r²SCAN gives an O atom (bonded to 1 In and 3 Zn; 2.82 Å from the defect) at interstitial H (charge +1; as a hydroxyl; nearest metals Zn at 2.4 Å, Zn at 2.4 Å, Zn at 2.4 Å, Ga at 2.4 Å and In at 2.7 Å) in a-InGaZnO4 (low density, 5.53 g/cc) (remark: such values missed their lab check; a learned potential made the glass) a ¹⁷O quadrupolar coupling constant C_Q of 3.56 MHz and an electric field gradient asymmetry parameter of 0.55.